DFT results

Sc6Ni3Zn3BC2 [C2/m]
functional: N12
remark: doubtful: it includes the strain energy of another functional's geometry
energy of formation: -0.30 eV/atom

ZrTl2Ga [I4/mmm]
functional: RPA@r2SCAN
energy of formation: -0.07 eV/atom